Simulation summary

rev-vdW-DF2 predicts that Al(N(CH3)2)2(iPr-amd) adsorbed on Al/Ni-terminated NiAl(110) (iPr-amd: N,N'-diisopropylacetamidinate) (remark: this method missed its lab check on binding energies) has a Gibbs free energy change on adsorption (harmonic) at 200 °C and 10 Pa of -0.12 eV, a Gibbs free energy change on adsorption (harmonic) at 300 °C and 10 Pa of 0.25 eV and a Gibbs free energy change on adsorption (harmonic) at 400 °C and 10 Pa of 0.62 eV.
RPBE//rev-vdW-DF2 predicts that cyclo[C(C(CH₂)(CH₃))CHCHC(CH₃)CHCH](ads) on Ru(0001) (remark: the same calculation in rev-vdW-DF2 missed its lab check on binding energies) has a Gibbs free energy change on adsorption (harmonic) at 200 °C and 10 Pa of 0.38 eV, a Gibbs free energy change on adsorption (harmonic) at 300 °C and 10 Pa of 0.71 eV and a Gibbs free energy change on adsorption (harmonic) at 400 °C and 10 Pa of 1.04 eV.